First-principles data

## Nb2P4Si4TaW in I4mm
TASK results
DOS within ~0.4 eV of EF: 0.191 states/eV per atom